Calculated properties

[r²SCAN+rVV10] cubic PbTiO3(100) deposited on trigonal La2O3(0001): work of separation = 1.51 J m⁻², shortest nearest-neighbour distance across the interface = 1.91 angstrom, interfacial dipole = 0.563 eV
[r²SCAN] Zn3Co (#139): net magnetic moment μ = 0.3 μ_B/atom